DFT results

CHGNet 0.3.0 (machine-learned potential) run on Ir-Co compound Ir₂Co₃ in Immm finished: cell volume per atom = 12 Å³ per atom
SevenNet-0 (machine-learned potential) run on ScInAl₂O₆ (scandium indium aluminum oxide) in R3 finished: cell volume per atom = 10 Å³ per atom